First-principles data

[ωB97M-V/SMD//B3LYP-D4] first transition state in the aqueous cleavage of the Zn-O bond of Zn(OH)(H2O)2-OIn(OH)2(H2O) (a cluster model of an oxide of In, Ga, Zn or Sn, such as IGZO or ITO) by HCl, 3 further explicit waters, etchant at 1 mol/L, its parts already together, a path on which the metal first binds the new group; at this point: Zn-Cl forms: Wiberg index of the developing Zn···Cl bond = 0.07